Crystal; Case; Theory; Remark; Transition-state destabilization relative to the clean surface, both energies referenced to the gas (positive = less stable) [eV]
the reaction SiHCl3* → SiCl3* + H* on Si-terminated Mo3Si(110) precovered with 8.9 Cl per nm²; 1.35 nm² cell; RPBE//rev-vdW-DF2; "the layer rearranges into a higher form than its reference, and a lower one may exist; DFT didn't follow the whole path; it binds differently on the clean surface; the clean surface's value is doubtful"; 4.14
elementary step SiH3Cl* → SiH3* + Cl* on NiSi2(111) (Si termination) with CO pre-adsorbed at 7.8 per nm²; A = 1.15 nm²; RPBE//rev-vdW-DF2; "the layer has a lower arrangement that the search missed; the surface itself rearranges; counts from the reactant's rearranged layer; the top may be too high, as its layer is in a higher form than the reactant's; the layer is metastable; it binds differently on the clean surface"; 0.56